Relaxed structures from a DFT study of N on O's site next to Ti on Hf's site in HfO2 (Pca21); at a 3-fold site of O

They can include metastable forms, forms that only their symmetry keeps from distorting, and reference structures, such as a clean host or a free molecule. Many lattices were held, and may come from another functional. Learned potentials proposed many of the starting structures, and made any amorphous part.

A supercell with the defect (31 Hf, 1 N, 63 O and 1 Ti atoms, charge +1), relaxed in r2SCAN:
96
Lattice="10.4922 0 0 0 5.0301 10.1176 5.2461 -10.0602 0" pbc="T T T"
Hf 5.406 -8.897 0.005
Hf 10.664 -8.887 0.003
Hf 8.05 -6.201 0.011
Hf 10.667 -3.856 0.02
Hf 8.039 -1.162 0.005
O 4.036 -4.846 1.247
O 6.648 -5.222 1.262
O 11.909 -5.244 1.265
O 9.283 -4.827 1.287
O 1.404 -0.201 1.265
O 6.647 -0.184 1.261
O 4.017 0.205 1.277
O 9.272 0.191 1.268
O 3.371 -2.18 1.713
O 5.952 -7.914 1.83
O 11.187 -7.882 1.826
O 8.587 -7.178 1.842
O 13.824 -7.208 1.797
O 5.948 -2.853 1.807
O 8.588 -2.169 1.832
O 11.254 -2.862 1.86
Hf 13.036 -3.878 2.441
Hf 5.077 -6.225 2.529
Hf 7.677 -3.853 2.523
Hf 5.036 -1.169 2.513
Hf 10.342 -1.175 2.528
Hf 2.447 1.171 2.521
Hf 7.694 1.171 2.518
Hf 10.335 -6.176 2.552
O 6.466 -5.245 3.793
O 11.721 -4.992 3.811
O 3.849 -4.891 3.771
O 9.04 -4.828 3.821
O 1.262 -0.224 3.823
O 6.435 -0.205 3.8
O 3.84 0.244 3.827
O 9.088 0.179 3.799
O 12.403 -7.85 4.308
O 7.078 -2.823 4.336
O 2.741 -2.594 4.253
O 15.041 -7.211 4.356
O 9.826 -7.135 4.379
N 4.208 -2.258 4.365
O 9.87 -2.188 4.352
O 1.927 2.146 4.351
Hf 8.014 -6.231 5.065
Hf 13.29 -6.193 5.072
Hf 5.422 -3.921 5.076
Hf 10.528 -3.921 5.147
Hf 8.049 -1.172 5.062
Ti 2.849 -0.894 5.13
Hf 5.442 1.198 5.053
Hf 10.669 1.16 5.063
O 6.632 -5.241 6.335
O 11.872 -5.224 6.318
O 14.495 -4.826 6.326
O 6.669 -0.192 6.308
O 11.942 -0.182 6.32
O 4.037 0.221 6.305
O 9.293 0.172 6.332
O 9.229 -4.86 6.351
O 11.211 -2.853 6.813
O 8.588 -2.197 6.847
O 5.936 -2.872 6.871
O 3.276 -2.074 6.944
O 0.692 2.154 6.885
O 5.957 2.152 6.878
O 3.32 2.863 6.884
O 8.567 2.863 6.87
Hf 10.333 -6.224 7.608
Hf 15.552 -6.213 7.603
Hf 7.672 -3.853 7.615
Hf 12.95 -3.82 7.578
Hf 5.058 -1.182 7.579
Hf 10.336 -1.177 7.595
Hf 2.45 1.188 7.616
Hf 7.708 1.159 7.599
O 11.714 -5.214 8.849
O 6.475 -0.199 8.845
O 3.855 0.203 8.847
O 6.456 -5.221 8.854
O 9.093 -4.827 8.856
O 14.329 -4.832 8.852
O 11.708 -0.187 8.856
O 9.098 0.194 8.865
O 7.17 -2.867 9.422
O 12.401 -2.864 9.399
O 4.554 -2.165 9.406
O 9.789 -2.168 9.388
O 1.918 2.164 9.418
O 7.175 2.166 9.405
O 4.553 2.865 9.383
O 9.796 2.868 9.421
Hf 13.293 -1.185 10.093
Hf 5.431 1.173 10.101
Hf 2.796 3.869 10.099

A supercell with the defect (31 Hf, 1 N, 63 O and 1 Ti atoms, charge +1), relaxed in HSE06:
96
Lattice="10.4922 0 0 0 5.0301 10.1176 5.2461 -10.0602 0" pbc="T T T"
Hf 5.405 -8.893 0.012
Hf 10.662 -8.885 0.01
Hf 8.047 -6.204 0.02
Hf 10.664 -3.852 0.026
Hf 8.038 -1.165 0.011
O 6.66 -5.209 1.267
O 11.919 -5.234 1.266
O 4.043 -4.854 1.255
O 9.294 -4.836 1.291
O 1.414 -0.19 1.268
O 6.66 -0.17 1.262
O 4.028 0.194 1.286
O 9.283 0.182 1.271
O 3.382 -2.193 1.702
O 5.961 -7.901 1.816
O 11.196 -7.87 1.812
O 8.594 -7.188 1.83
O 13.832 -7.218 1.785
O 5.956 -2.841 1.797
O 11.264 -2.849 1.846
O 8.596 -2.178 1.819
Hf 13.035 -3.879 2.443
Hf 5.075 -6.229 2.54
Hf 7.676 -3.846 2.531
Hf 5.037 -1.173 2.523
Hf 10.342 -1.177 2.535
Hf 2.445 1.174 2.529
Hf 7.694 1.175 2.526
Hf 10.333 -6.18 2.557
O 6.45 -5.23 3.799
O 11.703 -4.972 3.809
O 3.833 -4.9 3.776
O 9.025 -4.839 3.827
O 1.249 -0.213 3.825
O 6.423 -0.189 3.801
O 3.825 0.236 3.838
O 9.075 0.168 3.803
O 2.765 -2.572 4.235
O 7.162 -7.9 4.337
O 12.392 -7.835 4.296
O 15.032 -7.224 4.345
O 7.07 -2.81 4.324
O 9.864 -2.201 4.338
O 9.816 -7.144 4.367
N 4.203 -2.261 4.351
Hf 8.01 -6.235 5.073
Hf 13.291 -6.199 5.083
Hf 5.419 -3.912 5.085
Hf 8.048 -1.175 5.071
Ti 2.866 -0.9 5.143
Hf 5.442 1.204 5.06
Hf 10.672 1.16 5.071
Hf 10.517 -3.923 5.154
O 6.641 -5.229 6.339
O 11.88 -5.214 6.318
O 14.506 -4.837 6.33
O 6.686 -0.18 6.311
O 11.965 -0.169 6.319
O 4.056 0.205 6.309
O 9.31 0.158 6.336
O 9.237 -4.873 6.359
O 11.218 -2.844 6.799
O 8.596 -2.212 6.834
O 5.945 -2.862 6.861
O 3.287 -2.086 6.924
O 0.701 2.166 6.874
O 5.967 2.164 6.868
O 3.329 2.849 6.87
O 8.577 2.851 6.859
Hf 10.332 -6.229 7.616
Hf 15.553 -6.216 7.61
Hf 7.672 -3.851 7.623
Hf 12.948 -3.817 7.582
Hf 5.058 -1.189 7.589
Hf 10.336 -1.184 7.604
Hf 2.449 1.192 7.624
Hf 7.707 1.162 7.608
O 6.461 -0.187 8.849
O 6.444 -5.211 8.859
O 11.7 -5.205 8.851
O 9.079 -4.84 8.863
O 14.316 -4.843 8.854
O 11.694 -0.177 8.858
O 3.84 0.19 8.852
O 9.084 0.181 8.869
O 7.159 -2.855 9.409
O 12.388 -2.852 9.381
O 4.542 -2.177 9.394
O 9.778 -2.181 9.377
O 1.907 2.175 9.406
O 7.164 2.177 9.394
O 4.541 2.851 9.369
O 9.786 2.857 9.409
Hf 13.29 -1.19 10.1
Hf 5.429 1.176 10.11
Hf 2.794 3.864 10.109

A supercell with the defect (31 Hf, 1 N, 63 O and 1 Ti atoms, charge +1), relaxed in PBEsol:
96
Lattice="10.4922 0 0 0 5.0301 10.1176 5.2461 -10.0602 0" pbc="T T T"
Hf 5.406 -8.898 0.003
Hf 10.664 -8.89 0.001
Hf 8.05 -6.201 0.01
Hf 10.667 -3.856 0.02
Hf 8.039 -1.162 0.002
O 4.035 -4.846 1.249
O 6.646 -5.224 1.266
O 11.907 -5.247 1.27
O 9.281 -4.826 1.292
O 1.403 -0.203 1.27
O 6.648 -0.184 1.264
O 4.017 0.204 1.283
O 9.271 0.192 1.272
O 3.374 -2.181 1.712
O 5.952 -7.916 1.828
O 11.187 -7.883 1.823
O 8.588 -7.178 1.84
O 13.825 -7.207 1.793
O 5.95 -2.854 1.801
O 8.59 -2.168 1.828
O 11.254 -2.863 1.858
Hf 13.035 -3.88 2.437
Hf 5.076 -6.224 2.527
Hf 7.676 -3.854 2.52
Hf 5.037 -1.172 2.515
Hf 10.34 -1.174 2.526
Hf 2.446 1.169 2.519
Hf 7.692 1.171 2.516
Hf 10.334 -6.176 2.552
O 6.467 -5.247 3.797
O 11.723 -4.987 3.817
O 3.85 -4.885 3.775
O 9.038 -4.828 3.826
O 1.263 -0.227 3.83
O 6.439 -0.205 3.804
O 3.841 0.245 3.83
O 9.09 0.182 3.803
O 2.762 -2.575 4.237
O 12.4 -7.848 4.304
O 7.077 -2.823 4.331
O 9.867 -2.187 4.349
O 1.926 2.143 4.349
O 15.039 -7.208 4.354
O 9.824 -7.133 4.379
N 4.209 -2.261 4.359
Hf 5.443 1.196 5.05
Hf 8.013 -6.231 5.064
Hf 13.289 -6.189 5.07
Hf 5.425 -3.918 5.072
Hf 10.523 -3.923 5.149
Hf 8.051 -1.171 5.06
Ti 2.845 -0.887 5.131
Hf 10.668 1.16 5.061
O 6.63 -5.242 6.34
O 11.869 -5.224 6.323
O 14.494 -4.823 6.33
O 6.666 -0.193 6.311
O 11.938 -0.184 6.326
O 4.034 0.225 6.309
O 9.291 0.174 6.337
O 9.225 -4.862 6.358
O 11.208 -2.854 6.812
O 8.588 -2.197 6.845
O 5.939 -2.872 6.868
O 3.273 -2.073 6.934
O 0.691 2.154 6.882
O 5.957 2.15 6.876
O 3.32 2.864 6.884
O 8.566 2.865 6.866
Hf 10.332 -6.224 7.606
Hf 15.55 -6.21 7.599
Hf 7.669 -3.853 7.614
Hf 12.948 -3.82 7.577
Hf 5.055 -1.182 7.573
Hf 10.333 -1.175 7.596
Hf 2.448 1.188 7.615
Hf 7.706 1.158 7.596
O 6.476 -0.203 8.848
O 3.855 0.204 8.85
O 6.456 -5.223 8.86
O 11.715 -5.217 8.853
O 9.094 -4.826 8.86
O 14.329 -4.831 8.856
O 11.708 -0.188 8.862
O 9.098 0.195 8.87
O 7.169 -2.869 9.421
O 12.399 -2.865 9.396
O 4.551 -2.166 9.398
O 9.787 -2.168 9.386
O 1.918 2.162 9.418
O 7.175 2.164 9.401
O 4.551 2.865 9.38
O 9.795 2.869 9.416
Hf 13.293 -1.184 10.089
Hf 5.432 1.171 10.097
Hf 2.798 3.87 10.098

A supercell with the defect (31 Hf, 1 N, 63 O and 1 Ti atoms, charge +1), relaxed in RPBE:
96
Lattice="10.4922 0 0 0 5.0301 10.1176 5.2461 -10.0602 0" pbc="T T T"
Hf 8.053 -6.197 -0.001
Hf 10.668 -3.859 0.01
O 4.024 -4.835 1.235
O 11.894 -5.26 1.261
O 6.633 -5.24 1.255
O 9.268 -4.813 1.279
O 1.389 -0.218 1.258
O 6.628 -0.205 1.259
O 4.003 0.218 1.268
O 9.256 0.206 1.261
O 3.347 -2.16 1.732
O 11.17 -7.902 1.848
O 13.809 -7.19 1.816
O 5.926 -2.875 1.83
O 5.936 -7.937 1.852
O 8.573 -7.159 1.861
O 11.233 -2.884 1.88
O 8.573 -2.149 1.853
Hf 13.031 -3.878 2.434
Hf 5.078 -6.221 2.515
Hf 10.337 -6.172 2.545
Hf 7.676 -3.856 2.511
Hf 5.029 -1.17 2.509
Hf 10.342 -1.173 2.518
Hf 2.449 1.17 2.509
Hf 7.691 1.166 2.508
O 6.486 -5.26 3.785
O 11.744 -5.013 3.811
O 3.869 -4.875 3.761
O 9.059 -4.808 3.812
O 1.288 -0.244 3.817
O 6.45 -0.228 3.799
O 9.108 0.197 3.791
O 3.863 0.258 3.815
O 12.423 -7.873 4.327
O 7.089 -2.836 4.349
O 2.716 -2.626 4.291
O 15.059 -7.188 4.377
O 9.848 -7.112 4.402
N 4.185 -2.251 4.388
O 9.889 -2.163 4.373
O 1.95 2.125 4.372
Hf 5.446 1.195 5.044
Hf 8.019 -6.225 5.054
Hf 13.291 -6.187 5.059
Hf 5.423 -3.92 5.061
Hf 10.543 -3.916 5.133
Hf 8.053 -1.168 5.051
Ti 2.837 -0.883 5.109
Hf 10.67 1.159 5.051
O 6.618 -5.252 6.326
O 11.862 -5.235 6.313
O 9.219 -4.838 6.339
O 14.482 -4.808 6.319
O 6.651 -0.207 6.302
O 11.919 -0.201 6.314
O 4.017 0.239 6.295
O 9.275 0.194 6.324
O 11.199 -2.869 6.833
O 5.922 -2.885 6.883
O 8.573 -2.172 6.867
O 0.676 2.136 6.902
O 5.941 2.133 6.899
O 3.304 2.888 6.906
O 8.549 2.884 6.888
O 3.258 -2.053 6.973
Hf 10.335 -6.217 7.595
Hf 15.552 -6.209 7.59
Hf 7.672 -3.852 7.603
Hf 12.954 -3.819 7.573
Hf 5.057 -1.176 7.566
Hf 10.336 -1.17 7.584
Hf 2.449 1.184 7.603
Hf 7.709 1.157 7.588
O 6.473 -5.236 8.846
O 11.734 -5.23 8.843
O 9.112 -4.809 8.844
O 14.348 -4.816 8.845
O 6.495 -0.218 8.838
O 3.875 0.223 8.837
O 11.727 -0.203 8.851
O 9.117 0.21 8.857
O 7.189 -2.888 9.441
O 12.422 -2.887 9.427
O 9.808 -2.15 9.406
O 4.575 -2.144 9.426
O 1.937 2.145 9.435
O 7.196 2.144 9.427
O 4.573 2.887 9.404
O 9.813 2.888 9.439
Hf 5.409 -3.87 10.112
Hf 10.666 -3.862 10.111
Hf 13.297 -1.18 10.081
Hf 5.434 1.169 10.089
Hf 2.799 3.873 10.084
Hf 8.04 3.872 10.113
